{"compound": "low-density amorphous InGaZnO₄ (4.75 g/cm³)", "system": "O atom (bonded to 1 In, 1 Ga and 2 Zn; 3.44 Å from the defect) at an O vacancy with one H 4.3 Å away (charge +1; as H on metal; the missing O was bonded to 2 In and 1 Ga; the metals nearest to the vacant site are Ga at 1.9 Å, In at 2.4 Å, In at 2.9 Å, Zn at 3.3 Å and Zn at 4.0 Å)", "method": "r²SCAN", "remark": "not checked against measurements; a learned potential made the glass; without the cell's charged background, about 0.2 eV higher per unit of positive charge; with the core hole its sign may differ", "initial-state O 1s binding-energy shift (relative to its element's mean in the defect-free film) [eV]": 0.20, "initial-state O 1s binding-energy shift (relative to the same atom without the defect) [eV]": 0.33}
{"compound": "wurtzite GaN", "system": "v_N-In_Ga complex, charge +2, spin 1/2, about Cs symmetry, nucleus: Ga with 4 N at 1.92 to 1.99 Å, 6.33 Å from the atom with the most spin, mean of 2 alike", "method": "PBEsol on HSE06 geometries", "remark": "rough, as it's sensitive to the k-mesh; the isotropic part lacks core polarization", "isotropic ⁶⁹Ga hyperfine coupling a [MHz]": 21.1, "axial ⁶⁹Ga hyperfine coupling b (A∥ = a + 2b) [MHz]": 1.07}
{"compound": "α-cristobalite SiO₂(101) with a single-silanol surface concentration of 4.9 × 10¹⁴ cm⁻²", "system": "reaction O-Si(SiCl3)Cl2* + H2 → O-SiH(SiCl3)Cl* + HCl (co-reactant's ligand exchange; following O-H* + Si2Cl6 → O-Si(SiCl3)Cl2* + HCl; the grafted Si is bonded to one O of the surface; SiCl3 = trichlorosilyl), slab area 1.63 nm² per cell", "method": "HSE06-D3(BJ)//r²SCAN+rVV10 with a ωB97M-V cluster correction", "remark": "not checked against measurements", "adsorption energy before reaction (negative if bound) [eV]": -0.08, "reaction energy (from the separated reactants to the separated products) [eV]": 0.94, "reaction energy (from the separated reactants to the adsorbed products, before desorption) [eV]": 0.70, "desorption energy of the gaseous product [eV]": 0.24}
{"compound": "Ni(EtCp)2 adsorbed on Al/Ni-terminated NiAl(110) precovered with 2.4 (EtCp) per nm²", "system": "1.64 nm² cell", "method": "RPBE//rev-vdW-DF2", "remark": "the same calculation in rev-vdW-DF2 missed its lab check on clean surfaces; the search may have missed a lower arrangement of the layer", "adsorption energy (negative if bound) [eV]": 0.66, "change in adsorption energy from the clean surface (positive if weaker) [eV]": 0.48}
{"compound": "AlH(CH₃)₂ on Al/Rh-terminated RhAl(110) with 15.8 preadsorbed Rh atoms per nm²", "system": "cell cross-section 1.01 nm^2", "method": "optB88-vdW//rev-vdW-DF2", "remark": "the same calculation in rev-vdW-DF2 missed its lab check on clean surfaces; a bond is so stretched that an adsorbate may be little more than its pieces; a pose with a barely broken bond is lower; an adsorbed state may be short-lived; it may split as it lands", "adsorption energy (negative if bound) [eV]": -3.12, "change in adsorption energy from the clean surface (positive if weaker) [eV]": -0.76}
{"compound": "homogeneous gas reaction in which RhCl₃ and BBr₃ swap ligands to yield RhBrCl₂ and BBr₂Cl", "method": "r²SCAN-D4//ωB97X-D3(BJ)", "remark": "not checked against measurements; a ground state's spin is unsure; a lower saddle may exist", "transition-state enthalpy at 298 K (relative to the separated reactants, singlet path, step 2 of 2) [kJ/mol]": -82.6}
{"compound": "cubic CdTe", "space_group": "F4̄3m", "system": "pure shear stress on the (110) plane in the [001] direction", "method": "GGA-PBEsol", "true shear stress (at 1.4% shear strain) [GPa]": 0.28, "true shear stress (at 3.5% shear strain) [GPa]": 0.70, "true shear stress (at 7% shear strain) [GPa]": 1.39, "true shear stress (at 10.5% shear strain) [GPa]": 2.09, "true shear stress (at 14% shear strain) [GPa]": 2.79, "true shear stress (at 17.5% shear strain) [GPa]": 3.49}
{"compound": "W on the Ru site at the Σ3 (111)[11̄0] symmetric tilt grain boundary of CsCl-type RuAl", "system": "number of solute atoms per unit GB area = 3.24 nm⁻²", "method": "r²SCAN", "shortest W-Ru distance [Å]": 2.37, "shortest W-Al distance [Å]": 2.64, "Bader charge of the W solute [e]": -0.29, "expansion normal to the boundary, relative to the clean one [Å]": 0.09}
{"compound": "orthorhombic IrSi", "space_group": "Pnma", "system": "MnP prototype, b < a < c setting, [001] tensile loading, other stresses relaxed to zero", "method": "GGA-PBEsol", "remark": "not checked against measurements", "engineering tensile strain at the peak stress [%]": 16.2}
{"compound": "single Sr atom on unsupported 1H-phase MoTe₂ monolayer with one Mo atom removed", "method": "RPBE on r²SCAN+rVV10 geometries", "remark": "not checked against measurements; leaving the opening costs more", "barrier to pass through the sheet from its deepest site [eV]": 2.16}
{"compound": "Pt3 on θ-TaN(0001) terminated by a full NH layer in place of the next N", "system": "lowest-energy structure found, unreacted with the surface", "method": "GGA-PBEsol", "remark": "the same calculation in r2SCAN+rVV10 missed its lab check; rests on an intact structure that is metastable against reacting with the surface; an idealized termination", "binding energy per atom against isolated adatoms (positive if bound) [eV]": 1.40, "energy to detach one atom as an isolated adatom [eV]": 2.26, "energy per atom relative to the bulk metal [eV]": 2.74}
{"compound": "prereaction complex for gas-phase formation of MoO₂(CH₃CH₂O)Br and HBr from MoO₂Br₂ and CH₃CH₂OH by protonolysis", "system": "multiplicity = 1", "method": "ωB97X-D3(BJ)", "H-Br distance (bond that the reaction forms) [Å]": 2.63, "H-Br Mayer bond order (bond that the reaction forms)": 0.00}
{"compound": "nitrogen-containing SiO₂ on the ±(0001) surfaces of 4H-SiC", "system": "Si atom (bonded to 3 O at 1.63 to 1.64 Å and 1 Si at 2.56 Å; 1.4 Å from the defect's centre; 4.1 Å into the amorphous SiO2 from the interface at the C face (000-1) of 4H-SiC) at an O vacancy (charge 0; 5.4 Å into the amorphous SiO2 from the interface at the C face (000-1) of 4H-SiC) in a stack", "method": "HSE", "remark": "one small model of the interface", "intrinsic-atomic-orbital (IAO) charge of Si (ground state) [e]": 1.40}
{"compound": "Ga-Zn-O in the amorphous phase (Ga:Zn at. ratio 1:5)", "system": "Zn atom (bonded to 3 O and 1 H; to 4 O without the defect; 1.74 Å from the defect) at an O vacancy holding two H (charge +2; as one H on metal and a hydroxyl; the missing O was bonded to 4 Zn; nearest metals Zn at 1.9 Å, Zn at 2.0 Å, Zn at 2.4 Å, Zn at 2.7 Å and Zn at 3.5 Å)", "method": "LAK on r²SCAN geometries", "remark": "such values missed their lab check; a learned potential made the glass", "quadrupole coupling C_Q of ⁶⁷Zn [MHz]": 22.3}
{"compound": "the reactant complex of the gas-phase ligand exchange Mo(CH3)F5 + Al(CH3)3 → Mo(CH3)2F4 + Al(CH3)2F", "system": "singlet", "method": "PBE0-D3(BJ)//ωB97X-D3(BJ)", "remark": "not checked against measurements", "enthalpy at 298 K relative to the separated reactants [kJ/mol]": -37.6}
{"compound": "gaseous BCl2(hmds)", "system": "name: (bis(trimethylsilyl)amino)dichloroborane", "method": "binary-encounter-Bethe (BEB) theory on G0W0 levels//ωB97X-D3(BJ)", "remark": "not checked against measurements", "total electron-impact ionization cross section at 10 eV [Å²]": 0.0313, "total electron-impact ionization cross section at 12 eV [Å²]": 0.789, "total electron-impact ionization cross section at 15 eV [Å²]": 4.53, "total electron-impact ionization cross section at 20 eV [Å²]": 13.4, "total electron-impact ionization cross section at 30 eV [Å²]": 25.5, "total electron-impact ionization cross section at 50 eV [Å²]": 34.8}
{"compound": "InN(0001) with co-adsorbed H on surrounding sites", "system": "reaction Cl* + H* → HCl(g) (recombinative desorption) at two neighbouring top atoms (In-Cl and In-H), 0.75 ML H coverage, 1.30 nm² surface cell", "method": "r²SCAN+rVV10", "zero-point correction to the reaction energy (to the separated products) [eV]": -0.03}
{"compound": "a single Co adatom on Cu(100) with Co in a quarter of its top layer", "method": "GGA-PBEsol", "remark": "a lower site may have been missed; the added element's arrangement is assumed", "energy change on exchange with a surface atom [eV]": -0.268}
{"compound": "polar orthorhombic (Pca21) Hf0.5Zr0.5O2 with Cr on 12.5% of the cation sites and compensating vacancies on 3.12% of the O sites", "system": "stress-free, one quasi-random Hf14Zr14Cr4O62 cell, uniform polarization reversal with the polar and spacer layers swapping roles", "method": "r²SCAN+rVV10", "mean travel of the anions relative to the cations [Å]": 0.420, "effective charge of an anion over its travel [e]": -1.94}
{"compound": "cubic Si", "space_group": "Fd3̄m", "system": "Ru replacing Si at a full screw dislocation, Burgers vector 1/2⟨110⟩, line along ⟨110⟩, core structure: glide set, reconstructed with a double period, one defect per 15.4 Å of line", "method": "r²SCAN", "distance from Ru to its nearest atom (in the bulk, charge 0) [Å]": 2.31, "Löwdin charge of Ru (in the bulk, charge 0) [e]": 0.07, "relaxation volume (in the bulk, charge 0) [Å³]": -2.9}
{"compound": "θ-Al₂O₃", "space_group": "C2/m", "system": "Hᵢ-Hf_Al complex, charge -2, Cs symmetry, local vibrational mode: the 3rd highest of 3", "method": "HSE06 at r²SCAN's lattice", "harmonic wavenumber (100-site cell, one k-point) [cm-1]": 1294}
{"compound": "In-Ga-O in the amorphous phase (In:Ga at. ratio 1:5)", "system": "O atom (bonded to 1 In and 2 Ga at 1.82 to 2.05 Å), quenched sample no. 5, free of defects", "method": "HSE06 on r²SCAN geometries", "remark": "such values missed their lab check; a learned potential made the glass; the sign means little, as η is near 1", "quadrupole coupling C_Q of ¹⁷O [MHz]": 4.99}
{"compound": "otherwise uncovered (110) surface of AlSb", "system": "reaction AsH2C(CH3)3(g) + CH3* → AsHC(CH3)3* + CH4(g) (exchange with a surface group; the molecule's H atom bonds to the surface group's C atom, and the rest of the molecule stays on the surface) at a surface Al atom, H on an adjacent Sb, 1.61 nm² surface cell", "method": "transition-state theory on HSE06-D3(BJ)//r²SCAN+rVV10", "remark": "not checked against measurements", "log10 of the rate constant of crossing the barrier in s⁻¹ (from the adsorbed state, 400 °C)": 3.2, "log10 of the rate constant of crossing the barrier in s⁻¹ (from the adsorbed state, 550 °C)": 4.9, "log10 of the rate constant of crossing the barrier in s⁻¹ (from the adsorbed state, 700 °C)": 6.1}
{"compound": "bare monoclinic ZrO2(001)", "system": "etch step HF(g) → F (on 1 Zr) + H (on 1 O), with the surface's Zr-O formed, and Zr-O parted (HF splitting its H-F bond, starting over Zr and O), 1.07 nm² cell", "method": "r²SCAN+rVV10", "remark": "not checked against measurements; the surface is metastable, as it has a lower form", "reaction energy (from the separated reactants to the product) [eV]": -2.99}
{"compound": "cubic HfN", "space_group": "Fm3̄m", "system": "point defect Clᵢ, ground-state configuration, Cl kicks out N and occupies its site, 4 N + 6 Hf neighbours, host N off lattice sites, μ_Cl from Cl₂(g)", "method": "r²SCAN", "remark": "not checked against measurements; the small cell strains the interstitial, raising its energy", "solution energy (without zero-point energy) [eV]": 7.35, "solution energy (with zero-point energy) [eV]": 7.40}
{"compound": "product complex of the gas-phase protolysis Ti(N(CH3)2)2Cl2 + CH3OH → Ti(N(CH3)2)(CH3O)Cl2 + HN(CH3)2", "system": "multiplicity = 1", "method": "PW6B95-D3(BJ)//ωB97X-D3(BJ)", "remark": "not checked against measurements", "enthalpy at 298 K relative to the separated reactants [kJ/mol]": -112.0}
{"compound": "MgZnO₂ (Pmc21) with Mo replacing 12.5% of the Zn atoms, i.e. 2.6×10²¹ Mo atoms per cm³", "system": "ordered alloy host, neutral periodic dopants, undoped r2SCAN lattice kept, Wyckoff site symmetry m, no SOC", "method": "LAK on r²SCAN geometries", "remark": "not checked against measurements; the host is distorted throughout the cell; another form is close in energy, and other methods may prefer it; the valence band edge is ill-defined", "mean energy of the minority-spin Mo d level in the conduction band (above the valence band edge) [eV]": 5.20, "bottom of the minority-spin Mo d level in the conduction band (above the valence band edge) [eV]": 4.07, "top of the minority-spin Mo d level in the conduction band (above the valence band edge) [eV]": 8.06, "filling of the minority-spin Mo d level in the conduction band [%]": 0.0, "share on Mo of the minority-spin Mo d level in the conduction band [%]": 58}
{"compound": "ZB GaAs", "system": "point defect Ti_Ga, charge 0, spin 1/2, about D2d symmetry, nucleus: As with 3 Ga at 2.45 to 2.46 Å and 1 Ti at 2.51 Å, 2.51 Å from the atom with the most spin, mean of 4 alike", "method": "PBEsol on HSE06 geometries", "remark": "a mean over unlike nuclei or directions; another electronic state than HSE06's", "quadrupole coupling eQVzz/h of ⁷⁵As [MHz]": -89.9, "net spin on the atom (in its Voronoi cell) [electrons]": 0.000}
{"compound": "gaseous Zn(GeH3)Cl", "system": "name: chloro(germyl)zinc", "method": "G0W0@ωB97X-D3(BJ)//ωB97X-D3(BJ)", "binding energy of occupied level 1 (counted from the highest, with levels of like energy grouped) [eV]": 10.4}
{"compound": "a-In–Ga–Zn–O with cation ratio In:Ga:Zn = 2:1:3", "system": "Zn atom (neighbours O at 1.98, 2.04, 2.05 and 2.07 Å; nearest metal Ga at 2.86 Å; 2.27 Å from the defect) at an O vacancy (charge +2; the missing O was bonded to 1 In, 1 Ga and 2 Zn; nearest metals Zn at 2.1 Å, Zn at 2.3 Å, In at 2.4 Å, Ga at 2.4 Å and Zn at 3.3 Å)", "method": "r²SCAN", "remark": "such values missed their lab check; a learned potential made the glass", "quadrupole coupling C_Q of ⁶⁷Zn [MHz]": 46.9, "field-gradient asymmetry η": 0.15}
{"compound": "In-Zn-O in the amorphous phase (In:Zn at. ratio 1:3)", "system": "O atom (bonded to 4 Zn; 3.56 Å from the defect) at interstitial H (charge -1; as a hydroxyl; nearest metals Zn at 2.5 Å, In at 2.5 Å, Zn at 2.6 Å, In at 2.7 Å and Zn at 2.7 Å)", "method": "r²SCAN", "remark": "such values missed their lab check; a learned potential made the glass; it may ionize in a larger cell; metals trap two of the electrons, and in HSE06 such forms are almost never as stable as charge +1", "quadrupole coupling C_Q of ¹⁷O [MHz]": -2.63, "field-gradient asymmetry η": 0.47}
{"compound": "amorphous Ga2O3", "system": "O atom (neighbours Ga at 1.76 Å (which has 4 O), Ga at 1.90 Å (4 O), Ga at 2.05 Å (6 O); 3.6 Å from the defect) at an O vacancy with one H 2.3 Å away (charge -1; as H on metal; the missing O was bonded to 3 Ga; the metals nearest to the vacant site are Ga at 1.0 Å, Ga at 1.7 Å, Ga at 3.0 Å, Ga at 3.5 Å and Ga at 3.6 Å)", "method": "HSE06 ΔSCF on r²SCAN geometries", "remark": "not checked against measurements; a learned potential made the glass; metals trap two of the electrons; includes a lasting rearrangement of the glass; without the cell's charged background, about 0.2 eV higher per unit of positive charge", "core-level O 1s binding-energy shift (relative to its element's mean in the defect-free film) [eV]": -0.75}